Crystal & Symmetry & System & Method & Formation energy E_f [eV] \\
\hline
BaZnGa & P-6m2, No. 187 & V(Ga)^{×}, supercell size: 24 atoms, reference: pure elements & r²SCAN & 1.12 \\